Simulation summary

Al2SeS2 [I4_1md]
functional: G0W0@r2SCAN (with r2SCAN's spin-orbit coupling added)
smallest direct bandgap in single-shot GW (G₀W₀) with spin–orbit effects: 4.78 eV
theoretical direct QP gap minus fundamental QP gap (G_0W_0, SOC included): 0.10 eV

NaSr17Cu18P18 [P-3m1]
functional: r²SCAN
rigidity modulus: 50 GPa
elastic modulus: 122 GPa

beta-Al9Mn3Si
functional: r²SCAN
root mean square Fermi velocity: 4.26 10⁵ m/s

GaHg2AgTe4 [I-42m]
functional: HSE06+D3
theoretical smallest valence-to-conduction band separation at the same k-point: 0.73 eV
theoretical fundamental gap including spin–orbit effects: 0.45 eV
volumetric mass density: 7.22 g/cm3
energy relative to the most stable decomposition products: 4 meV/atom

FeCsAs [P4/nmm]
functional: r2SCAN+rVV10
volume: 26.6 Å³/atom

Ca4Sr4Ba5 [I4/m]
functional: r2SCAN+rVV10
rigidity modulus: 7 GPa
elastic modulus: 17 GPa

Sr2PoTe [P4/nmm]
functional: HSE06
theoretical E_gap: 2.31 eV

Zn3Sr2As2O2 [I4/mmm]
functional: r²SCAN
E_form: -1.49 eV/atom

NbCo2B4 [Immm]
functional: r²SCAN
remark: another defect is cheaper
formation energy of the most stable exchange antisite pair: 3.85 eV

Ta2TiC3 [Immm], S at infinite dilution
functional: r²SCAN
enthalpy of dissolution per S atom: 0.24 eV
enthalpy of dissolution per S atom at saturation: 2.22 eV
lattice volume change per dissolved sulfur atom: 9.8 Å^3

ScNi5 [P6/mmm], (11-22) surface
functional: r²SCAN
vacuum work function: 4.25 eV

Rb3InSb2 [Ibam], (121) surface
functional: r2SCAN+rVV10
remark: perhaps lowered by a distortion
surface energy: 0.29 J m⁻²